formula & symmetry & system & theory & remark & result \\
\hline
orthorhombic C$_3$N & Cmmm & - & rev-vdW-DF2 & - & ΔE$_f$ -0.02 eV/atom \\
tetragonal BaMg$_2$Cu$_3$ & P4/mmm & - & HSE06 & without LO-TO splitting & highest phonon wavenumber at q = 0 (without LO–TO splitting) 260 cm-1 \\
orthorhombic HIrS$_2$ & Pmn2$_1$ & - & rev-vdW-DF2 & without LO-TO splitting & highest phonon wavenumber at q = 0 (without LO–TO splitting) 2462 cm-1 \\
monoclinic Tl$_2$PbBr$_4$ & C2/m & - & PBEsol & - & cell volume per atom 34.7 Å³ per atom \\
hexagonal CoCu$_7$ & P$\bar{6}$m2 & - & PBEsol+SOC & - & total magnetic moment per atom 0.13 μ_B/atom \\
monoclinic Ge$_4$Se$_3$Te & Pm & - & GW (G₀W₀@r2SCAN) & - & calculated band gap 1.03 eV \\
HfGeSn2Se8 & P-1 & - & rev-vdW-DF2 & doubtful: it includes the strain energy of another functional's geometry & ΔE$_f$ -0.45 eV/atom \\
CrCo2CuN & P4/mmm & - & BEEF-vdW & - & cell volume per atom 10.8 Å³ per atom \\
SrCoPdO6 & P-31m & - & BEEF-vdW & - & ΔE$_f$ -1.07 eV/atom \\
monoclinic Si$_2$PN$_3$ & P2$_1$ & - & M11-L & - & orientationally averaged effective hole mass (harmonic average) 0.935 m₀; median photon energy of the optical transitions 6.948 eV \\
trigonal GaAl$_2$As$_3$ & P3m1 & +3.6% (0001) biaxial strain, out-of-plane dimension fixed & optB88-vdW & - & calculated direct band gap 0.497 eV \\
cubic Ti$_4$Rh$_4$Sb$_3$As & P$\bar{4}$3m & - & HSE06 & - & CBM effective mass 0.59 m₀ \\